* Al4TaNb3O16 [No. 71], neutral Al vacancy defect (site 2 of 2), supercell of 24 atoms: GGA-PBEsol (remark: doubtful: the moment doesn't fit the electron count, so bands are partly filled on this k-mesh) total spin magnetic moment of the cell 2.656 μ_B, largest on-site spin moment 0.356 μ_B